First-principles data

Compound  Symmetry  Theory  Result  observed
TiN  -  r²SCANh  isotropic shear modulus 209 GPa; effective isotropic Young modulus Y 512 GPa; effective isotropic Poisson ratio 0.224; C$_{11}$ 639 GPa; C$_{12}$ 144 GPa; C$_{13}$ 144 GPa  shear modulus = 173 GPa (Brillouin scattering), Young's modulus = 440 GPa, Poisson's ratio = 0.25, C11 = 625 GPa (cubic), C12 = 165 GPa (cubic)
cubic RhGd  Pm-3m  r²SCAN0  length of lattice vector a 3.467 Å  a = 3.442 Å (CsCl type)